Calculated properties

GGA-PBEsol run on ScHfRuCo (space group #216) finished: density of states within about 0.4 eV of the Fermi energy = 0.475 states/eV per atom
rev-vdW-DF2 run on Pt4SSe5Te2 (space group #1), neutral Pt-on-Se antisite (site 3 of 5), 24-atom cell, from the pure elements (remark: doubtful: it includes the strain energy of another functional's geometry) finished: ΔEf = 1.02 eV
PET-OMat-S (machine-learned potential) run on MgAu2Bi (space group #123) finished: B0 = 80 GPa
LDA run on Cs2ZnSnTe4 (space group #121) finished: directionally averaged hole effective mass (harmonic mean) = 0.447 m₀, isotropic shear modulus μ (Hill approximation) = 11.13 GPa, Young's modulus (Voigt–Reuss–Hill average) = 28.60 GPa, elastic stiffness constant C11 = 36.19 GPa, elastic stiffness constant C12 = 14.81 GPa, elastic stiffness constant C13 = 10.63 GPa
GGA-PBEsol run on Sc2TiMnSi2 (space group P-4m2) finished: average volume per atom = 16.2 Å³/atom
r²SCAN run on LiVTiSe4 (space group Cm), (010) surface, 3.5 Å film finished: maximum local spin moment = 1.456 Bohr magnetons
GGA-PBEsol run on Al3GaSb4O16 (space group #5) finished: directionally averaged hole effective mass (harmonic mean) = 2.290 m₀, ΔE_mix vs. Pnc2 GaSbO4 and Pnc2 AlSbO4 = 1.140 meV per atom
GGA-PBEsol run on In4Sn (space group #12) (remark: doubtful: the k-mesh, or the interpolation on it, may be too coarse) finished: length of lattice vector a = 9.333 angstrom, b = 9.175 angstrom, c lattice constant = 6.334 angstrom